When Li2BeSiTe4 (space group I-4) is calculated with r²SCAN+rVV10, the theoretical electronic band gap is 1.7 eV.
We ran DFT-r2SCAN on RuAs3O9 (space group P-1) and found that its effective electron mass at 3° to the a direction is 8.7 m_0 and its me* (8° from [011]) is 22 m_0.